Calculated properties

Compound	Case	Method	Remark	Result
P-covered NiAl(100) surface with Al termination (atomic P adlayer)	1.0 nm² cell	optB88-vdW//rev-vdW-DF2	not checked against measurements	adlayer formation energy per adsorbate at 1.0/nm², with gaseous PH₃ and H₂ as reference states -2.00 eV; adlayer formation energy per adsorbate at 4.0/nm², with gaseous PH₃ and H₂ as reference states -1.70 eV; adlayer formation energy per adsorbate at 6.0/nm², with gaseous PH₃ and H₂ as reference states -1.35 eV; adlayer formation energy per adsorbate at 10.0/nm², with gaseous PH₃ and H₂ as reference states -0.93 eV; adlayer formation energy per adsorbate at 12.1/nm², with gaseous PH₃ and H₂ as reference states -0.80 eV; adlayer formation energy per adsorbate at 13.1/nm², with gaseous PH₃ and H₂ as reference states -0.70 eV
layer of adsorbed CH3C(NCH3)2 on the Al/Ru-terminated RuAl(110) slab	1.01 nm² cell, Me-amd: N,N'-dimethylacetamidinate	rev-vdW-DF2	not checked against measurements	adlayer formation energy per adsorbate at 1.0 nm⁻², from CH₄(g), NH₃(g) and H₂(g) 2.80 eV; adlayer formation energy per adsorbate at 2.0 nm⁻², from CH₄(g), NH₃(g) and H₂(g) 2.75 eV; adlayer formation energy per adsorbate at 3.0 nm⁻², from CH₄(g), NH₃(g) and H₂(g) 2.93 eV; adlayer formation energy per adsorbate at 3.9 nm⁻², from CH₄(g), NH₃(g) and H₂(g) 3.19 eV
Cl-covered Ni₂Al₃(101̄1) surface with Al termination (atomic Cl adlayer)	1.21 nm² cell	rev-vdW-DF2	not checked against measurements; the surface itself rearranges; at best metastable in rev-vdW-DF2; may be far too high, as forms that rebuild the surface were set aside	E_form per adsorbate (mean, 12.4 nm⁻², Cl₂(g) reference) -1.95 eV
an adlayer of atomic C on Al-terminated D023-ZrAl3(110)	1.47 nm² cell	RPBE//rev-vdW-DF2	not checked against measurements; the surface itself rearranges; lies above a mixture of thinner and denser layers in rev-vdW-DF2	adlayer formation energy per adsorbate at 4.1/nm², with gaseous CH₄ and H₂ as reference states 2.58 eV; adlayer formation energy per adsorbate at 6.1/nm², with gaseous CH₄ and H₂ as reference states 2.36 eV
atomic Al adlayer on Rh(100)	1.16 nm² cell	optB88-vdW//rev-vdW-DF2	not checked against measurements	adlayer formation energy per adsorbate at 12.0/nm², with bulk Al as the reference state -1.50 eV; adlayer formation energy per adsorbate at 13.8/nm², with bulk Al as the reference state -1.38 eV
adlayer of atomic N on Al/Cu-terminated η2-CuAl(001) (axes b < c < a)	1.23 nm² cell	r²SCAN+rVV10//rev-vdW-DF2	not checked against measurements; the surface itself rearranges; may be far too high, as forms that rebuild the surface were set aside	E_form per adsorbate (mean, 8.1 nm⁻², N₂(g) reference) -0.89 eV
an adlayer of CH3O on Co/Si-terminated CoSi2(110)	1.21 nm² cell	optB88-vdW//rev-vdW-DF2	not checked against measurements; the surface itself rearranges; at best metastable in rev-vdW-DF2; lies above a mixture of thinner and denser layers in rev-vdW-DF2	adlayer formation energy per adsorbate at 11.5 nm⁻², from CH₄(g), H₂O(g) and H₂(g) 0.65 eV
adlayer of acac on Al/Cu-terminated θ-CuAl2(101)	1.41 nm² cell, acac: acetylacetonate	optB88-vdW//rev-vdW-DF2	not checked against measurements	adlayer formation energy per adsorbate at 0.7 nm⁻², from CH₄(g), H₂O(g) and H₂(g) 3.08 eV; adlayer formation energy per adsorbate at 1.4 nm⁻², from CH₄(g), H₂O(g) and H₂(g) 3.08 eV; adlayer formation energy per adsorbate at 2.1 nm⁻², from CH₄(g), H₂O(g) and H₂(g) 3.17 eV; adlayer formation energy per adsorbate at 2.8 nm⁻², from CH₄(g), H₂O(g) and H₂(g) 3.28 eV; adlayer formation energy per adsorbate at 3.6 nm⁻², from CH₄(g), H₂O(g) and H₂(g) 3.35 eV